Relaxed structures from a DFT study of Ga on Al's site at the perfect basal screw dislocation in AlN (P63mc)

They can include metastable forms and reference structures, such as a clean host or a free molecule. Learned potentials proposed many of the starting structures, and made any amorphous part.

The defect in the dipole's cell (Al287GaN288, charge -2), relaxed in r2SCAN:
576
Lattice="16.2484 -14.9327 1.5532 16.1962 14.9327 -1.5536 0 0 12.4276" pbc="T T T"
N 22.722 7.22 -0.73
Al 10.126 7.755 -0.59
Al 20.933 7.77 -0.505
N 20.93 9.673 -0.475
N 20.957 4.711 -0.391
Al 11.939 5.278 -0.379
N 11.923 7.172 -0.433
N 17.316 7.186 -0.374
Al 15.525 7.768 -0.36
N 15.523 9.664 -0.366
Al 11.923 10.24 -0.448
Al 17.319 10.251 -0.364
N 15.529 4.694 -0.273
Al 17.328 5.287 -0.287
N 17.314 12.148 -0.299
Al 15.519 12.738 -0.274
N 11.921 2.188 -0.151
N 17.293 2.203 -0.085
Al 15.52 2.794 -0.113
Al 20.865 2.787 -0.055
Ga 23.88 2.922 -0.014
N 15.554 -0.294 0.14
Al 17.349 0.304 0.139
Al 29.046 2.789 0.143
Al 11.958 0.286 0.166
N 3.773 2.189 0.175
N 17.354 -2.791 0.316
Al 15.568 -2.19 0.28
N 20.89 -0.391 0.281
N 10.198 -0.311 0.35
N 22.374 1.984 0.337
N 25.643 2.087 0.253
N 11.972 -2.785 0.353
Al 20.934 -2.237 0.445
Al 10.178 -2.2 0.491
Al 22.679 0.263 0.543
Al 7.441 2.776 0.517
Al 25.483 5.322 0.524
N 10.181 -5.234 0.594
N 7.439 4.67 0.586
Al 22.758 -4.684 0.66
N 22.741 -2.798 0.665
N 23.721 4.805 0.82
Al 23.65 7.733 0.819
N 26.377 -5.285 0.942
Al 6.538 -4.692 0.901
N 6.521 -2.783 0.941
Al 9.223 5.261 0.96
N 9.213 7.157 0.95
Al 26.377 -2.211 1.077
N 20.016 7.185 1.067
Al 12.829 7.762 1.128
N 12.83 9.652 1.113
Al 20.023 10.241 1.099
N 28.177 -2.808 1.195
Al 4.73 -2.214 1.158
N 26.403 -0.349 1.231
N 9.174 2.179 1.243
N 12.84 4.684 1.202
Al 20.035 5.281 1.168
N 14.623 7.178 1.195
Al 18.226 7.763 1.171
N 18.223 9.664 1.179
Al 14.621 10.25 1.189
Al 6.479 0.31 1.291
N 18.218 4.707 1.275
Al 14.633 5.282 1.265
N 14.623 12.143 1.264
Al 18.22 12.73 1.261
N 4.718 -0.313 1.361
N 31.772 -0.297 1.419
Al 1.112 0.294 1.447
Al 28.147 0.299 1.39
Al 12.831 2.79 1.388
N 14.611 2.198 1.459
N 19.865 2.177 1.496
Al 18.157 2.801 1.472
N 14.653 -12.736 1.646
Al 18.241 -12.144 1.685
N 12.87 -0.299 1.736
N 18.211 -0.315 1.727
Al 14.652 0.296 1.675
N 28.163 2.198 1.698
N 18.261 -10.246 1.831
Al 14.668 -9.655 1.828
N 14.664 -2.787 1.847
Al 20.01 0.293 1.766
Al 4.682 2.794 1.771
Al 26.338 2.79 1.839
N 12.882 -10.24 1.872
Al 20.05 -9.652 1.928
N 14.671 -7.757 1.904
Al 18.256 -7.175 1.935
N 18.251 -5.289 1.936
Al 14.669 -4.681 1.916
Al 12.874 -2.194 1.883
Al 18.251 -2.202 1.872
Al 9.221 0.262 1.895
N 6.434 2.163 1.934
N 20.051 -7.763 2.029
Al 12.876 -7.164 1.962
N 12.876 -5.268 1.983
Al 20.049 -4.711 2.024
N 20.024 -2.839 1.989
N 26.388 4.694 2.039
N 9.28 -7.709 2.111
N 9.239 -2.777 2.087
N 23.701 -0.363 2.135
Al 6.506 5.257 2.131
N 23.67 -5.292 2.238
Al 9.251 -4.684 2.166
Al 23.666 -7.185 2.254
Al 23.668 -2.221 2.251
N 7.46 -5.274 2.43
Al 22.756 5.182 2.421
N 22.73 7.142 2.395
Al 25.465 -4.702 2.488
Al 7.453 -2.202 2.483
Al 10.128 7.749 2.521
N 25.458 -2.824 2.586
N 10.152 4.673 2.561
Al 20.945 7.74 2.601
N 20.938 9.653 2.631
N 3.815 -2.792 2.712
N 7.499 -0.305 2.699
N 20.937 4.677 2.714
Al 11.939 5.276 2.729
N 11.925 7.169 2.675
N 17.316 7.185 2.735
Al 15.525 7.767 2.747
N 15.524 9.662 2.742
Al 11.923 10.241 2.659
Al 17.321 10.247 2.741
Al 29.073 -2.196 2.773
Al 25.4 0.293 2.767
Al 10.148 2.788 2.786
N 15.524 4.694 2.836
Al 17.323 5.289 2.821
N 17.317 12.144 2.807
Al 15.523 12.735 2.832
N 29.088 -0.304 2.919
N 2.023 -0.303 2.973
Al 3.805 0.297 2.962
Al 30.863 0.295 2.991
N 11.921 2.188 2.958
N 17.26 2.198 3.047
Al 20.873 2.747 2.968
Al 15.5 2.795 3.006
N 17.344 -12.741 3.213
Al 15.552 -12.146 3.216
Al 17.328 0.299 3.249
N 22.453 2.001 3.182
Al 29.066 2.793 3.246
N 15.539 -0.3 3.253
Al 11.958 0.286 3.273
N 3.776 2.188 3.281
N 15.571 -10.247 3.366
Al 17.359 -9.655 3.392
N 17.346 -2.795 3.432
Al 15.561 -2.193 3.39
N 20.874 -0.388 3.375
N 25.42 2.186 3.4
N 20.959 -10.242 3.481
Al 11.973 -9.654 3.453
N 17.359 -7.763 3.48
N 11.971 -7.749 3.519
Al 15.566 -7.167 3.46
N 15.565 -5.274 3.471
Al 11.969 -4.684 3.542
Al 17.359 -4.685 3.482
N 11.968 -2.791 3.46
Al 20.93 -2.241 3.547
N 10.197 -0.311 3.456
Al 22.648 0.262 3.543
Al 20.961 -7.18 3.605
N 20.961 -5.292 3.599
Al 10.177 -2.198 3.596
Al 7.442 2.778 3.625
Al 25.451 5.268 3.634
Al 10.172 -7.158 3.664
N 10.175 -5.257 3.704
N 7.439 4.671 3.694
N 22.754 -7.781 3.782
Al 22.755 -4.694 3.774
N 22.732 -2.812 3.784
Al 23.644 7.742 3.915
Al 6.537 -4.69 4.004
N 6.52 -2.783 4.047
N 23.681 4.678 4.006
N 26.381 -5.295 4.055
Al 23.676 2.768 4.134
Al 9.224 5.261 4.069
N 9.213 7.156 4.06
Al 26.38 -2.195 4.167
N 20.018 7.175 4.174
Al 12.828 7.764 4.235
N 12.83 9.654 4.22
Al 20.025 10.238 4.2
N 28.176 -2.803 4.301
Al 4.729 -2.213 4.263
N 26.407 -0.314 4.307
N 12.839 4.685 4.311
Al 20.029 5.268 4.265
N 14.622 7.178 4.303
Al 18.228 7.761 4.277
N 18.225 9.661 4.286
Al 14.622 10.25 4.296
Al 6.479 0.312 4.397
N 9.175 2.18 4.351
N 18.218 4.701 4.381
Al 14.631 5.283 4.374
N 14.625 12.143 4.37
Al 18.221 12.73 4.367
N 4.718 -0.313 4.467
N 31.779 -0.3 4.524
Al 28.165 0.292 4.482
Al 12.827 2.791 4.501
Al 1.118 0.293 4.552
N 14.605 2.197 4.578
N 19.912 2.187 4.59
Al 18.179 2.796 4.569
N 14.664 -12.738 4.755
Al 18.245 -12.144 4.789
N 12.867 -0.301 4.845
N 18.217 -0.307 4.835
Al 14.647 0.296 4.787
N 28.171 2.196 4.787
N 18.263 -10.246 4.937
Al 14.672 -9.651 4.934
Al 20.008 0.306 4.861
Al 4.683 2.796 4.878
Al 26.388 2.806 4.919
N 12.887 -10.239 4.981
Al 20.052 -9.651 5.036
N 14.67 -7.754 5.011
Al 18.259 -7.168 5.043
N 18.257 -5.279 5.045
Al 14.668 -4.68 5.022
N 14.661 -2.786 4.958
Al 12.87 -2.195 4.989
Al 18.251 -2.196 4.98
Al 9.222 0.266 5.002
N 6.434 2.163 5.041
N 20.052 -7.761 5.14
Al 12.874 -7.163 5.065
N 12.876 -5.269 5.088
Al 20.054 -4.692 5.138
N 20.032 -2.811 5.111
N 26.398 4.704 5.146
N 9.254 -7.751 5.224
N 9.239 -2.775 5.192
N 23.715 -0.326 5.203
Al 6.506 5.26 5.238
N 23.675 -5.286 5.35
Al 9.25 -4.679 5.268
Al 23.672 -2.198 5.346
Al 23.669 -7.181 5.365
N 7.459 -5.272 5.53
N 22.73 7.176 5.498
Al 25.468 -4.689 5.591
Al 7.454 -2.197 5.588
Al 22.734 5.261 5.557
Al 10.127 7.757 5.629
N 25.463 -2.802 5.683
N 10.153 4.674 5.669
Al 20.934 7.755 5.706
N 20.937 9.662 5.737
N 3.816 -2.793 5.815
N 7.501 -0.302 5.805
N 20.936 4.707 5.829
Al 11.938 5.279 5.838
N 11.923 7.172 5.782
N 17.315 7.184 5.841
N 15.524 9.663 5.849
Al 11.924 10.246 5.766
Al 17.32 10.25 5.846
Al 29.077 -2.196 5.877
Al 25.436 0.293 5.854
Al 10.148 2.789 5.896
N 15.527 4.693 5.943
Al 17.324 5.287 5.926
Al 15.524 7.768 5.854
N 17.316 12.147 5.913
Al 15.521 12.738 5.939
N 29.098 -0.302 6.017
N 22.642 2.156 5.994
Al 20.911 2.788 6.042
N 2.024 -0.303 6.08
Al 3.805 0.3 6.069
Al 30.873 0.295 6.093
N 11.919 2.19 6.069
Al 15.515 2.794 6.113
N 17.287 2.202 6.154
N 17.353 -12.742 6.318
Al 15.567 -12.142 6.318
Al 29.092 2.803 6.334
N 15.548 -0.295 6.361
Al 11.957 0.289 6.382
Al 17.338 0.305 6.358
N 3.776 2.19 6.388
N 15.578 -10.243 6.47
Al 17.364 -9.65 6.498
N 17.351 -2.784 6.542
Al 15.563 -2.189 6.497
N 20.933 -0.306 6.475
N 25.434 2.215 6.454
N 20.96 -10.241 6.588
Al 11.98 -9.638 6.555
N 17.362 -7.757 6.587
N 11.969 -7.738 6.623
Al 15.57 -7.161 6.565
N 15.569 -5.268 6.577
Al 11.969 -4.682 6.646
Al 17.363 -4.675 6.59
N 11.967 -2.789 6.568
N 10.197 -0.307 6.562
Al 22.702 0.346 6.596
Al 20.964 -7.17 6.712
N 20.968 -5.278 6.707
Al 10.179 -2.192 6.701
Al 20.956 -2.191 6.653
Al 7.441 2.778 6.733
Al 25.464 5.309 6.737
Al 10.167 -7.156 6.759
N 10.174 -5.256 6.801
N 7.439 4.672 6.801
N 22.754 -7.777 6.89
Al 22.761 -4.672 6.881
N 22.747 -2.781 6.888
Al 23.651 7.798 7.01
Al 6.535 -4.675 7.105
N 6.519 -2.773 7.15
N 23.687 4.729 7.095
N 26.38 -5.283 7.161
Al 9.223 5.264 7.175
N 9.212 7.16 7.166
Al 26.386 -2.187 7.269
Al 23.707 2.827 7.251
N 20.008 7.193 7.278
Al 12.828 7.766 7.342
N 12.829 9.657 7.327
Al 20.018 10.252 7.305
N 28.178 -2.797 7.406
Al 4.728 -2.208 7.367
N 26.424 -0.303 7.392
N 12.842 4.686 7.418
Al 20.017 5.292 7.377
N 14.622 7.179 7.41
Al 18.219 7.77 7.382
N 18.22 9.668 7.392
Al 14.621 10.252 7.403
Al 6.479 0.313 7.505
N 9.172 2.18 7.459
N 18.223 4.702 7.487
Al 14.635 5.283 7.482
N 14.622 12.147 7.478
Al 18.218 12.734 7.474
N 4.717 -0.31 7.574
N 31.777 -0.297 7.633
Al 28.184 0.299 7.58
Al 12.834 2.792 7.608
Al 1.117 0.295 7.659
N 14.615 2.199 7.684
N 19.995 2.217 7.672
Al 18.222 2.798 7.668
N 14.678 -12.737 7.852
Al 18.246 -12.142 7.897
N 18.251 -0.289 7.938
Al 14.653 0.3 7.895
N 28.21 2.202 7.864
N 18.265 -10.244 8.043
Al 14.682 -9.644 8.037
N 12.871 -0.298 7.951
Al 20.045 0.329 7.983
Al 4.681 2.796 7.986
Al 26.453 2.838 7.961
N 12.898 -10.23 8.075
Al 20.053 -9.648 8.142
N 14.674 -7.748 8.115
Al 18.264 -7.161 8.149
Al 14.671 -4.674 8.128
N 14.664 -2.781 8.064
Al 12.873 -2.192 8.095
Al 18.263 -2.183 8.086
Al 9.221 0.264 8.111
N 6.433 2.164 8.148
N 20.054 -7.759 8.244
Al 12.88 -7.151 8.166
N 12.879 -5.259 8.192
N 18.266 -5.268 8.151
Al 20.063 -4.67 8.243
N 20.052 -2.778 8.21
N 26.422 4.736 8.226
N 9.255 -7.719 8.328
N 9.242 -2.763 8.294
N 23.724 -0.264 8.302
Al 6.506 5.26 8.344
Al 9.257 -4.662 8.367
Al 23.668 -7.173 8.47
N 23.676 -5.277 8.454
Al 23.675 -2.153 8.452
N 7.466 -5.236 8.628
Al 22.715 5.384 8.6
N 22.708 7.272 8.566
Al 25.466 -4.674 8.696
Al 7.453 -2.197 8.696
Al 10.125 7.761 8.734
N 25.461 -2.782 8.783
N 10.153 4.674 8.774
Al 20.916 7.791 8.81
N 20.924 9.688 8.845
N 3.813 -2.784 8.92
N 7.499 -0.302 8.913
Al 25.47 0.324 8.937
N 20.943 4.749 8.929
Al 11.938 5.28 8.943
N 11.921 7.174 8.888
N 17.317 7.186 8.948
Al 11.921 10.25 8.873
Al 29.074 -2.19 8.987
N 22.692 2.24 8.99
Al 10.148 2.789 9.001
Al 17.331 5.287 9.036
Al 15.525 7.769 8.961
N 15.523 9.665 8.956
Al 17.318 10.254 8.955
N 17.314 12.151 9.021
Al 15.518 12.741 9.048
N 29.089 -0.296 9.128
N 15.534 4.693 9.05
N 2.02 -0.299 9.189
Al 3.803 0.299 9.177
Al 30.867 0.299 9.203
N 11.92 2.189 9.172
N 17.314 2.207 9.248
Al 15.532 2.794 9.215
Al 20.939 2.839 9.167
N 17.351 -12.74 9.425
Al 15.565 -12.141 9.427
N 25.526 2.225 9.437
Al 29.081 2.805 9.449
N 15.561 -0.29 9.464
Al 11.958 0.288 9.489
Al 17.355 0.31 9.465
N 3.774 2.19 9.496
N 15.578 -10.242 9.576
Al 17.365 -9.649 9.604
N 17.356 -2.779 9.643
Al 15.569 -2.186 9.602
N 20.976 -0.27 9.588
N 20.959 -10.241 9.694
Al 12.001 -9.62 9.652
N 17.363 -7.756 9.689
N 11.981 -7.724 9.724
Al 15.571 -7.159 9.672
N 15.571 -5.265 9.682
Al 17.365 -4.672 9.696
N 11.972 -2.783 9.674
N 10.198 -0.307 9.671
Al 22.751 0.418 9.748
Al 20.965 -7.171 9.815
N 20.973 -5.279 9.805
Al 11.977 -4.672 9.753
Al 10.18 -2.194 9.811
Al 20.971 -2.168 9.766
Al 7.441 2.777 9.839
Al 25.516 5.391 9.819
Al 10.186 -7.122 9.856
N 10.181 -5.231 9.9
N 7.439 4.671 9.907
N 22.754 -7.778 9.994
Al 22.763 -4.664 9.984
N 22.755 -2.77 9.986
Al 23.898 3.08 10.065
N 23.719 4.967 10.054
Al 23.655 7.762 10.122
Al 6.535 -4.681 10.219
N 26.377 -5.278 10.265
N 6.519 -2.775 10.259
Al 9.223 5.263 10.28
N 9.212 7.158 10.27
Al 26.378 -2.177 10.378
N 20.014 7.201 10.388
Al 12.829 7.765 10.447
N 12.829 9.655 10.431
Al 20.017 10.254 10.42
N 28.172 -2.793 10.514
Al 4.727 -2.21 10.476
N 26.405 -0.294 10.505
N 12.842 4.686 10.523
Al 20.033 5.298 10.497
N 14.622 7.178 10.516
Al 18.222 7.771 10.492
N 18.219 9.67 10.499
Al 14.62 10.253 10.51
Al 6.479 0.311 10.613
N 9.173 2.179 10.565
N 18.232 4.706 10.596
Al 14.635 5.282 10.586
N 14.618 12.148 10.585
Al 18.217 12.735 10.582
N 4.716 -0.311 10.681
N 31.77 -0.295 10.743
Al 28.167 0.311 10.695
Al 12.835 2.791 10.71
Al 1.111 0.296 10.768
N 14.616 2.199 10.78
N 20.012 2.22 10.775
Al 18.233 2.8 10.777
N 14.672 -12.734 10.961
Al 18.242 -12.142 11.006
N 18.26 -0.289 11.041
Al 14.656 0.299 10.997
N 28.182 2.209 10.974
Al 14.68 -9.646 11.146
N 12.874 -0.297 11.057
Al 20.069 0.321 11.111
Al 4.681 2.794 11.093
Al 26.378 2.806 11.102
N 12.895 -10.227 11.182
N 18.262 -10.244 11.151
Al 20.051 -9.65 11.248
N 14.675 -7.749 11.221
Al 14.672 -4.675 11.236
N 14.666 -2.782 11.168
Al 12.876 -2.191 11.203
Al 18.268 -2.186 11.191
Al 9.221 0.263 11.218
N 20.053 -7.761 11.347
Al 12.881 -7.153 11.279
Al 18.26 -7.168 11.255
N 12.878 -5.26 11.301
N 18.26 -5.279 11.255
Al 20.058 -4.689 11.338
N 20.045 -2.809 11.292
N 6.433 2.163 11.255
N 26.399 4.724 11.333
N 9.294 -7.66 11.426
N 9.241 -2.771 11.404
N 23.699 -0.259 11.447
Al 6.505 5.257 11.45
Al 9.255 -4.676 11.48
Al 23.667 -7.177 11.574
N 23.674 -5.282 11.556
Al 23.663 -2.153 11.563
N 7.463 -5.252 11.743
Al 22.765 5.307 11.723
Al 25.462 -4.675 11.802
Al 7.453 -2.202 11.804
N 25.455 -2.783 11.894
N 10.153 4.673 11.88
N 3.812 -2.782 12.031
N 7.499 -0.304 12.021
Al 29.067 -2.189 12.096
Al 25.459 0.269 12.096
Al 10.149 2.788 12.106
N 29.075 -0.294 12.242
N 2.019 -0.299 12.295
Al 3.803 0.297 12.284
Al 30.856 0.298 12.314
N 17.344 -12.739 12.534
Al 15.554 -12.144 12.54
N 15.571 -10.245 12.687
Al 17.36 -9.655 12.712
N 20.958 -10.242 12.801
Al 11.987 -9.64 12.767
N 17.36 -7.762 12.797
N 11.981 -7.736 12.836
Al 15.568 -7.165 12.781
N 15.567 -5.271 12.79
Al 17.363 -4.682 12.8
Al 20.962 -7.178 12.921
N 20.964 -5.289 12.911
Al 11.976 -4.675 12.864
Al 10.189 -7.127 12.982
N 22.753 -7.781 13.1
